Simulation summary

Ti3NiC (Cmcm)
functional: r2SCAN
V/N: 13 Å^3/atom